Q: What does r²SCAN give for La3IrIn3Sn2 (#189)?
A: The lattice constant a is 7.778 Å and the cell parameter along the c axis is 4.607 Å.

Q: What does r²SCAN give for the (11-20) surface of Pb4CdS3Se2 (R3m) (8.3 Å film)?
A: The surface energy per unit area is 0.3 J/m2.

Task: estimate the HSE result for the (100) facet of Cu4Zn4Al (#139) (7.8 Å thick film).
Answer: calculated energy gap 0.0 eV

Task: estimate the HSEsol result for the (10-10) surface of Ti3Ni3GeSi2 (P-62m) (10.5 Å film).
Answer: D(E) averaged from about 0.2 eV below to about 0.2 eV above EF 0.341 states/eV per atom

Q: What does MACE-MPA-0 (machine-learned potential) give for the neutral V_Au defect (site 2 of 4) in Au7CuSn8 (#164) (48-atom cell, chemical potentials of the pure elements)?
A: The defect formation enthalpy ΔHf is 0.8 eV.

Task: estimate the r²SCAN result for CdHgSSe (P3m1).
Answer: cell volume per atom 28 A^3/atom

Task: estimate the PBEsol+DMFT result for VSe (#63).
Answer: largest local d moment surviving at long times in the paramagnet 2.896 μB and maximum short-time (τ = 0) d-shell moment 3.046 μB

Q: What does r²SCAN+D3(BJ) give for Y2CBrCl (P1) (remark: doubtful)?
A: The average electron effective mass is 0.56 m₀.

Task: estimate the HSE result for the (100) surface of SrMgHfPt2 (I-4m2) (6.5 Å film).
Answer: work function φ 3.5 eV

Q: What does GGA-PBEsol give for a neutral Si vacancy (next to 1 C) in GeSi6C (Amm2) (64-atom cell)?
A: The D(E) averaged from about 0.4 eV below to about 0.4 eV above EF is 0.168 states/eV per atom.

Q: What does SCAN+rVV10 give for a neutral Cs interstitial in Cs2SrPb2Se4 (C2/m) (27-atom cell, from the pure elements) (remark: doubtful: it includes the strain energy of another functional's geometry)?
A: The defect formation enthalpy ΔHf is 0.2 eV.

Q: What does r²SCAN give for the (110) facet of MgPtNiAl (#216) (17.0 Å thick film)?
A: The D(E) averaged from about 0.2 eV below to about 0.2 eV above EF is 0.501 states/eV per atom.

Task: estimate the HSE result for the neutral Pt_Mg defect in MgSc3Pt2 (#26) (24-atom cell, chemical potentials of the pure elements) (remark: doubtful: it includes the strain energy of another functional's geometry).
Answer: defect formation enthalpy ΔHf -0.7 eV

Q: What does GGA-PBEsol give for Co5Pd3 (#156)?
A: The magnetization M is 1.2 μB per atom.

Q: What does WC give for the (001) surface of YCoAl2 (Cmcm) (14.0 Å film) (remark: doubtful: it includes the strain energy of another functional's geometry)?
A: The surface energy per unit area is 1.8 J/m2.

Task: estimate the MEAM (force field) result for the (100) facet of VNi3 (#59) (6.1 Å thick film).
Answer: surface energy per unit area 2.0 J/m2

Q: What does PET-OMat-S (machine-learned potential) give for the neutral V_Al defect (site 1 of 2) in Hf4Ta2Al3C3 (#15) (24-atom cell, chemical potentials of the pure elements)?
A: The defect formation enthalpy ΔHf is 2.6 eV.

Q: What does MS0 give for the (100) facet of HfRhSi (#62) (12.9 Å thick film)?
A: The work function φ is 3.0 eV.

Task: estimate the GGA-PBEsol result for the (110) facet of Hf2AgCu (#99) (7.0 Å thick film).
Answer: surface energy per unit area 1.9 J/m2

Q: What does HISS+SOC give for a (100) surface slab of K2CaBr4 (thickness: approx. 12 Å, indexing: ordered cell)?
A: The calculated energy gap is 5.8 eV.

Task: estimate the GGA-PBEsol result for Fe substituting for In (next to 2 N) in In5NAs4 (Imm2) (1 in 15) (remark: doubtful: it relaxed to a cell whose proportions differ from the given one's by over 8%).
Answer: substitution energy E_sub 1.7 eV

Task: estimate the GGA-PBEsol result for Bi2SbAs5Te6 (Pm).
Answer: formation energy from the elements 0.0 eV atom⁻¹

Q: What does RS-DDH give for the neutral N_i defect in ordered Sc0.4Ga0.2Al0.4N (#44) (50-atom simulation cell) (remark: doubtful)?
A: The calculated largest energy gap near the Fermi level is 2.168 eV.

Task: estimate the r²SCAN result for the (110) facet of Ba2SrGa (#123) (11.6 Å thick film).
Answer: surface energy per unit area 0.4 J/m2